DFT results

C14H18Au2Cl4N2 (C2/m); rVV10 (remark: doubtful); mean electron mass 1.26 m_e
C6H8N2O2 (P21/c), +2.4% biaxial strain in the (001) plane; DFT-LDA; calculated band gap 2.2 eV